Calculated properties

vdW-DF2 run on tetragonal AgNi2V (No. 123) finished: volume = 14.3 Å³ per atom
HSE06 run on tetragonal AlAu2Mg (No. 123) finished: bulk modulus = 112 GPa